Task: estimate the r²SCAN+rVV10 result for monoclinic Mn2TiSe6 (space group #12).
Answer: maximum spin moment within an atomic sphere 3.16 Bohr magnetons

Q: What does r²SCAN+rVV10 give for triclinic C12H13CuNO3 (space group #2)?
A: The heat of formation is -0.21 eV per atom.